Calculated properties

When the vapor-phase oxidative addition (OA) step MoBr4 + NH3 → MoH(NH2)Br4 is calculated with ωB97M-V//ωB97X-D3(BJ), the Eckart tunneling coefficient of the highest-lying TS along the singlet reaction path at 100 °C is 2.4, the Eckart tunneling coefficient of the highest-lying TS along the singlet reaction path at 200 °C is 1.7, the Eckart tunneling coefficient of the highest-lying TS along the singlet reaction path at 300 °C is 1.4 and the Eckart tunneling coefficient of the highest-lying TS along the singlet reaction path at 400 °C is 1.3.
We ran RPBE//rev-vdW-DF2 on the splitting of surface-bound SiHF3 into surface-bound SiHF2 and one fluorine adatom on the silicon/titanium-terminated (131) face of C54 TiSi2 (a-axis shortest, c-axis longest) (remark: the barrier may be too low, as DFT didn't follow the whole path) and found that its reaction barrier measured from the adsorbed reactant is 0.05 eV and its ETS − E(gas-phase reactant) is -0.42 eV.
We ran rev-vdW-DF2//r2SCAN+rVV10 on the etch step *IrCl3 + *Cl → IrCl4(g) (the Ir is an adatom, and takes Cl from the terrace) on Ir(111) at a terrace loading of 1.0 Cl/nm² (1.02 nm² cell) (remark: not checked against measurements) and found that its energy change of the surface reaction up to the adsorbed products, without desorption is -0.02 eV.
When the reaction O-[C6H15Si]* + Hf(NMe2)4 → O-Hf(NMe2)3* + [C6H15Si]NMe2 (Hf(NMe2)4 = tetrakis(dimethylamido)hafnium) at a full inhibitor layer of butyl(dimethylamino)dimethylsilane (bound by SiMe2(nBu)(NMe2) + H* → SiC6H15* + C2H7N; 2.1 per nm²) on amorphous SiO2 with 4.1×10¹⁴ OH/cm² (1.45 nm² cell) is calculated with rev-vdW-DF2//r2SCAN+rVV10 (remark: not checked against measurements; from a constrained structure, not a true saddle; one patch of a glass that a learned potential made; the slab has a lower form; the true top may be higher), the transition-state energy relative to the separated reactants is 1.17 eV and the ΔE‡ (from the adsorbed state) is 1.97 eV.
We ran LAK on r2SCAN geometries on a metal with a share of the trapped electrons at an O vacancy (charge 0) in amorphous In-Ga-Zn oxide (In:Ga:Zn = 1:1:4) (remark: such values missed their lab check; a learned potential made the glass) and found that its site-averaged magnitude of the ⁶⁷Zn NMR quadrupolar coupling C_Q (13 such Zn sites) is 22.2 MHz, its smallest magnitude of C_Q = e²qQ/h for ⁶⁷Zn among 13 sites where the species is Zn is 5.3 MHz, its 13-site maximum of the magnitude of C_Q = eQV_zz/h for Zn-67 where the atom in question is Zn is 40.0 MHz and its spread (1 s.d.) in the absolute value of the nuclear quadrupole coupling constant C_Q of ⁶⁷Zn among 13 sites where the atom is zinc is 10.9 MHz.
We ran LAK on r2SCAN geometries on an In atom (bonded to 4 O at 1.99 to 2.11 Å) in a-InGaZnO (In:Ga:Zn = 1:1:2) (defect-free, quenched sample 1) (remark: such values missed their lab check, which had only other elements; a learned potential made the glass) and found that its C_Q (e²qQ/h) of ¹¹⁵In is -332 MHz.
When an H atom (neighbours In at 1.90 Å (which has 6 O), In at 1.98 Å (4 O), In at 2.45 Å (5 O); nearest O at 2.39 and 2.57 Å) at an O vacancy holding one H (charge +1; as H on metal; the missing O was bonded to 4 In; nearest metals In at 2.1 Å, In at 2.2 Å, In at 2.3 Å, Ga at 3.3 Å and In at 3.6 Å) in amorphous In-Ga-O with In:Ga = 1:2 is calculated with r2SCAN (remark: such values missed their lab check, which had only other elements; a learned potential made the glass), the ²H C_Q is 0.050 MHz and the asymmetry parameter η of the electric field gradient tensor is 0.20.
When gaseous Rh(MeCp)(C2H4)2 (name: bis(ethylene)(methylcyclopentadienyl)rhodium) is calculated with ωB97X-D3(BJ), the zero-point energy is 6.075 eV.
When oxygen interstitial (O_i) in amorphous In-Zn oxide with In:Zn = 1:3 (at a site where it rests at charge 0 as a peroxide ion, with O bonded to Zn at 2.07 Å, In at 2.28 Å, In at 2.41 Å, and O bonded to Zn at 2.05 Å, Zn at 2.10 Å, In at 2.22 Å, Fermi level at the conduction band minimum, against ½O2) is calculated with HSE06 (remark: a learned potential made the glass; not checked against measurements, and a related check on crystals missed; one site in one model), the energy required to form the defect in charge state -2 is -0.55 eV.
When the jump of one matrix palladium atom into an adjacent vacant palladium site in Pd2Al3 in P-3m1 (2.93 Å jump with fractional vector 0.33, 0.67, -0.31) is calculated with RPBE (remark: not checked against measurements), the saddle-point energy relative to the initial state is 2.15 eV.
We ran r2SCAN+rVV10 on Ag adatom on Ag(111), 3% biaxial compression (remark: this method missed its lab check on metal adatoms) and found that its adatom adsorption energy, E_ads = E(slab+atom) − E(slab) − E(atom) is -2.260 eV.
We ran rev-vdW-DF2 on CCHCC* on Mo(110) and found that its shortest interfacial C–Mo bond, adsorbate C to surface Mo is 2.07 Å, its longest intra-adsorbate C-C bond length is 1.45 Å and its intra-adsorbate C–H bond length is 1.10 Å.
When an O atom (bonded to 4 Ga; 3.60 Å from the defect) at interstitial H (charge -1; as H on metal; nearest metals Ga at 1.6 Å, Ga at 2.3 Å, Ga at 2.6 Å, Ga at 2.7 Å and Ga at 3.1 Å) in am-Ga2O3 is calculated with HSE06 on r2SCAN geometries (remark: such values missed their lab check; a learned potential made the glass; usually not the lowest form at this charge; includes a lasting rearrangement of the glass; the sign means little, as η is near 1), the nuclear quadrupole coupling constant C_Q of ¹⁷O is -3.15 MHz.
We ran r2SCAN-D4//ωB97X-D3(BJ) on the loss of Cl⁻ from RuCl2Br2 on gas-phase electron attachment to leave neutral RuClBr2 (remark: not checked against measurements) and found that its 0 K thermochemical limit for the reaction is -0.91 eV.
When an I atom (bonded to Hf, and to Hf of the surface; one of 3 alike) of intact adsorbed HfI4 on hydroxylated monoclinic HfO2(-111), with 2.3 terminal OH and 2.3 bridging OH per nm² (coverage 0.76 per nm²) is calculated with PBEsol ΔSCF on r2SCAN+rVV10 geometries (remark: its lab check passed, but had no case like this; at best metastable, as a reacted form is lower; a bond of the surface opens), the I 3d5/2 XPS binding energy referred to the vacuum level of the surface before adsorption and calibrated to a single measured peak is 624.75 eV.
We ran LAK on r2SCAN geometries on a Ga atom (neighbours O at 1.82, 1.87, 1.90 and 1.93 Å; nearest metal Zn at 3.20 Å; 2.46 Å from the defect) at interstitial H (charge 0; as H on metal; nearest metals Zn at 1.8 Å, Ga at 2.5 Å, Ga at 2.9 Å, Ga at 3.0 Å and Ga at 3.1 Å) in a-InGaZnO (In:Ga:Zn = 1:2:1) (remark: a learned potential made the glass; the isotropic part lacks core polarization; this form is never the stable one in HSE06) and found that its Ga-69 isotropic HFCC is -50.0 MHz, its smallest-magnitude ⁶⁹Ga A-tensor principal value is -49.4 MHz, its intermediate-magnitude ⁶⁹Ga A-tensor principal component is -50.2 MHz and its largest-magnitude principal value of the ⁶⁹Ga hyperfine tensor is -50.5 MHz.
When the dissociative attachment process e + MgH(OH) → H + Mg(OH)⁻ in the gas phase is calculated with CCSD(T)//ωB97X-D3(BJ) (remark: not checked against measurements), the 0 K thermochemical limit for the reaction is 1.81 eV.
We ran rev-vdW-DF2 on the reaction Al(N(CH3)2)3Cl* → Al(N(CH3)2)3* + Cl* on Al-terminated γ-TiAl(110) (remark: this method puts whole depositions too far uphill) and found that its reaction energy at infinite separation of the adsorbed species is 0.12 eV.
We ran PBEsol on w-Al0.75Sc0.25N with 4.17% P on the anion sublattice (stress-free, one quasi-random Al36Sc12P2N46 cell, single domain) (remark: not checked against measurements) and found that its elastic stiffness constant C11 is 299 GPa, its elastic stiffness constant C12 is 142 GPa, its elastic stiffness constant C13 is 118 GPa, its elastic stiffness constant C33 is 239 GPa and its elastic stiffness constant C44 is 91 GPa.
When the Hf(Ti) defect in rutile (TiO2) (charge 0, atom: Ti with 6 O at 1.92 to 2.01 Å, 3.0 Å from the defect) is calculated with PBEsol ΔSCF on r2SCAN geometries (remark: such values missed their lab check, which had only other elements), the Ti 2p core-level shift relative to the perfect crystal is -0.07 eV.
We ran r2SCAN on r2SCAN+rVV10 geometries on a surface N atom (bonded to 2 Si, and to Al of the adsorbate; 1.4 Å below the adsorbate-free surface's top heavy atom) beside the adsorbed product of the step N-H* + AlEt3 → N-AlEt2* + C2H6 on β-Si3N4(0001) with 6.0 NH2 and 6.0 NH per nm² (coverage 0.67 per nm²) (remark: the product may have lower forms) and found that its Bader charge on N in the ground state is -2.32 e and its Bader charge on core-ionised N, counting the hole's positive charge is -1.72 e.
We ran HSE06 on r2SCAN geometries on an H atom (neighbours In at 1.82 Å (which has 5 O), In at 2.16 Å (4 O); nearest O at 2.61 and 2.81 Å) at an O vacancy holding one H (charge -1; as H on metal; the missing O was bonded to 2 In and 1 Ga; nearest metals In at 1.9 Å, In at 2.5 Å, Ga at 3.1 Å, Ga at 3.7 Å and Ga at 3.8 Å) in am-InGaZnO4 (remark: such values missed their lab check, which had only other elements; a learned potential made the glass; it may ionize in a larger cell; metals trap two of the electrons, and in HSE06 such forms are almost never as stable as charge +1) and found that its ²H C_Q is 0.061 MHz and its asymmetry parameter η of the electric field gradient tensor is 0.13.
When sphalerite-structure AlN:(Zn,W) with 25 at.% Zn and 8.33 at.% W relative to all cations (stress-free, one quasi-random Al32Zn12W4N48 cell) is calculated with r2SCAN+rVV10, the average effective coordination number of N is 3.8 and the average bond length lav of N is 1.910 Å.
When the elementary step Ru(C2H5)* + O* → Ru(C2H4)* + OH* on Ru(0001) is calculated with harmonic transition-state theory on rev-vdW-DF2 (remark: this method missed its lab check on barriers), the 200 °C forward rate constant per site at unit coverages, log10(k/s⁻¹) is 2.7, the 300 °C forward rate constant per site at unit coverages, log10(k/s⁻¹) is 4.4, the 400 °C forward rate constant per site at unit coverages, log10(k/s⁻¹) is 5.7 and the base-10 logarithm of the per-site reverse rate constant in s⁻¹ at 300 °C and unit coverages is 8.0.
We ran PBE0-D3(BJ) on the gas-phase reaction NiF2 → NiF + F and found that its enthalpy of reaction at 298 K is 485.4 kJ/mol and its ΔrS(298 K, 1 bar) is 128 J/(mol K).
We ran LDA on r2SCAN+rVV10 geometries on Si on the Al site at the 180° domain boundary on the (10-10) plane in wurtzite AlN (the zigzag inversion boundary IDB*, charge +1, one defect per 185 Å² of wall, wall moving held flat) (remark: not checked against measurements; uncorrected for its images' field, which can attract the wall) and found that its Ea for the wall step through the defect, easier direction is 5.837 eV, its energy barrier for the DW to step through the point defect, hard direction of motion is 5.981 eV, its overall activation energy for the domain wall to cross the defect, easier direction is 5.886 eV and its overall DW propagation barrier across the defect site (harder direction) is 5.981 eV.
We ran r2SCAN ΔSCF on r2SCAN+rVV10 geometries on an F atom (in C2F3O2; bonded to C; one of 3 alike) of reacted CF3COOH (split into C2F3O2 (on Si) and H (on Si)) on bare Si(100), with buckled dimers (p(2×2)) (coverage 0.85 per nm²) (remark: not checked against measurements; other products may be lower) and found that its F 1s XPS chemical shift referenced to the F atom bonded to C in the free CF3COOH molecule is -2.06 eV, its F 1s initial-state shift vs. C-bound F in CF3COOH(g) is -0.49 eV and its F 1s core-level shift minus its initial-state part, relative to F bonded to C in gas-phase CF3COOH is -1.57 eV.
We ran ωB97M-V/SMD//B3LYP-D4 on the first intermediate in the cleavage of the Si–O bond of the SiO2 cluster model Si(OH)F2-OSiH3 by HF2⁻ in water (4 further explicit waters, etchant at 1 mol/L, associative path; at this point: adduct) and found that its Wiberg bond index of the Si–O bond to the leaving group is 0.64, its IAO atomic charge at the Si centre is 1.99 e and its IAO charge on the leaving O is -1.01 e.
When an In atom (with a share of the trapped electrons; neighbours O at 2.22, 2.24, 2.26, 2.27, 2.30 and 2.58 Å; nearest metal In at 2.89 Å; 4.71 Å from the defect) at interstitial H (charge -1; as a hydroxyl; nearest metals Zn at 2.3 Å, In at 2.5 Å, Ga at 2.6 Å, In at 2.8 Å and In at 3.4 Å) in a-InGaZnO (In:Ga:Zn = 3:2:1) is calculated with HSE06 ΔSCF on r2SCAN geometries (remark: not checked against measurements; a learned potential made the glass; it may ionize in a larger cell; metals trap two of the electrons, and in HSE06 such forms are almost never as stable as charge +1; without the cell's charged background, about 0.2 eV higher per unit of positive charge), the XPS chemical shift ΔEb of the In 3d level relative to its mean in the defect-free film is -0.28 eV.
When a lone Ru adatom on stepped Ni(111) at the B step (triangular microfacet) is calculated with transition-state theory on RPBE (remark: the same calculation in r2SCAN+rVV10 missed its lab check on barriers; the adatom is metastable, as it's lower once it enters or rearranges the surface), the hopping rate per path along the step edge, at its foot, at 25 °C is 69000 s⁻¹, the hopping rate per path along the step edge, at its foot, at 100 °C is 2.2e+06 s⁻¹, the hopping rate per path along the step edge, at its foot, at 250 °C is 1.1e+08 s⁻¹ and the hopping rate per path along the step edge, at its foot, at 400 °C is 9.6e+08 s⁻¹.
We ran r2SCAN on PBEsol geometries on disorder due to antisite defects in Al3Zr in I4/mmm (D023 structure, long-range order parameter 0.00, where 1 is ordered and 0 random) (remark: the lattice partly rebuilt itself on relaxing; a cell changed shape, which a film might not allow) and found that its DOS at EF is 0.48 states/(eV atom) and its energy per atom relative to the perfect crystal is 0.309 eV atom⁻¹.
We ran LDA on r2SCAN+rVV10 geometries on a free-standing (110) slab of tetragonal (P42/nmc) Hf0.5Zr0.5O2 with 4 cation layers (indexed on a 3.6 × 3.6 × 5.2 Å cell, Hf and Zr in alternate planes, in-plane lattice relaxed, with areas as cut, bare, held to its symmetry) (remark: not checked against measurements; keeps its phase only while its symmetry is held) and found that its surface energy per unit area (mean of both faces) is 2.2 J/m², its relative energy with the bulk monoclinic (P21/c) phase set to zero is 993.9 meV per cation and its vacuum-level difference ΔE_vac between the two sides (absolute value) is 0.00 eV.